CuMnO2 (P-1) / HSE06 hybrid DFT / magnetic moment 0.00 μB per atom
ZnSnEu3Te5 (#160) / HSE06 hybrid DFT / largest spin moment on one atom 6.968 μB
NiCoV2Si2 (#115) / WC (remark: doubtful) / spin polarisation near the Fermi level 18.92 %
Bi3Au4Sb (#139) / BEEF-vdW / density of states within about 0.2 eV of the Fermi level 0.503 states/eV per atom